Simulation summary

Q: What does PET-OMat-S (machine-learned potential) give for Ti₃Mn₂Fe [P4/mmm, tetragonal] (-3% equibiaxial strain in (001))?
A: The strain energy per atom is 26.51 meV per atom and the average in-plane stress (σ_xx + σ_yy)/2 (tensile > 0) is -11.33 GPa.

Q: What does DFT (LDA) give for Ga2NP [R3m] (-1.5% biaxial strain in the (0001) plane)?
A: The strain energy per atom is 5.269 meV per atom and the average in-plane stress (σ_xx + σ_yy)/2 (tensile > 0) is -3.799 GPa.

Task: estimate the DFT (r2SCAN) result for Ba3SrNb2O9 [P-3m1] (-4.5% biaxial strain in the (10-10) plane).
Answer: strain energy per atom 36.78 meV per atom and average in-plane stress (σ_xx + σ_yy)/2 (tensile > 0) -8.691 GPa

Task: estimate the DFT (PBEsol) result for Zn₃Al₂S₅Se [R3, rhombohedral] (-0.5% equibiaxial strain in (0001)).
Answer: strain energy per atom 0.323 meV per atom and average in-plane stress (σ_xx + σ_yy)/2 (tensile > 0) -0.502 GPa

Q: What does r2SCAN+D3(BJ) give for In₄Al₂AsSb₅ [P3m1, trigonal] (+2% (0001) biaxial strain, out-of-plane dimension fixed)?
A: The strain energy per atom is 9.264 meV per atom and the average in-plane stress (σ_xx + σ_yy)/2 (tensile > 0) is 2.236 GPa.

Task: estimate the DFT (LDA) result for NbCoSi [F4̄3m, cubic] (+4.5% axial strain in the [111] direction).
Answer: strain energy per atom 24.61 meV per atom and tension-positive uniaxial stress 12.18 GPa

Q: What does DFT (r2SCAN) give for NaAgAl₂S₄ [I4̄, tetragonal] (-2% equibiaxial strain in (001))?
A: The strain energy per atom is 2.516 meV per atom and the average in-plane stress (σ_xx + σ_yy)/2 (tensile > 0) is -0.930 GPa.

Q: What does GFN1-xTB (tight binding) give for AlP (aluminum monophosphide) [P4₂/mnm, tetragonal] (-3% axial strain in the [001] direction)?
A: The strain energy per atom is 6.847 meV per atom and the tension-positive uniaxial stress is -3.316 GPa.